Calculated properties

Compound  System  Functional  Remark  log₁₀ of the barrier-crossing rate (s⁻¹ per free site) from the gas phase at 25 °C and 1 Torr  log₁₀ of the barrier-crossing rate (s⁻¹ per free site) from the gas phase at 250 °C and 1 Torr  log₁₀ of the barrier-crossing rate (s⁻¹ per free site) from the gas phase at 600 °C and 1 Torr  log10(k/s⁻¹) for barrier crossing from the adsorbed state at 25 °C  log10(k/s⁻¹) for barrier crossing from the adsorbed state at 250 °C  log10(k/s⁻¹) for barrier crossing from the adsorbed state at 600 °C
β-Si3N4(0001) with 6.0 NH2 and 6.0 NH per nm²  etch step (*N)Si(OH)3 + H2O(g) → *NH + Si(OH)4(g) (H2O breaking the last Si-N back bond, with a neighbouring group of the surface as the proton's relay; once the site has reacted with 2 H2O), 1.50 nm² cell  transition-state theory on HSE06-D3(BJ)//r2SCAN+rVV10 with a ωB97M-V cluster correction  r2SCAN+rVV10 missed its lab check on barriers; a lower path may exist  -17.8  -8.0  -2.7  -15.3  -2.0  5.1